| compound | space group | case | method | remark | elastic Debye temperature [K] |
|---|---|---|---|---|---|
| Sr₂LuAsO₆ | C2/m | - | DFT (PBEsol) | - | 406.9 |
| LiLa2AgO2S2 | P-4m2 | - | DFT (PBEsol) | - | 337.2 |
| CaTaNO2 | P4/mmm | - | DFT (r2SCAN) | - | 608.3 |
| Ca₂Sc₃O₆ | C2/m | - | DFT (PBEsol) | - | 680.7 |
| GaAlAsSb | Pmc21 | - | SG4 | - | 294.1 |
| Cu₇Ag | Fm-3m | with the lattice vectors of Pd₇Ag | DFT (PBEsol) | doubtful | 254.8 |
| Y₂Al₃ | Cmcm | with the lattice vectors of Y₂Ga₃ | DFT (PBEsol) | - | 361.9 |
| TaV₂Ni₆Hg₃ | Cmmm | - | hybrid DFT (HSE06) | - | 306.6 |